formula  space group  method  remark  magnetic moment [μB per atom]
DyCoGe  Pnma  r²SCAN  4f moments left out  0.00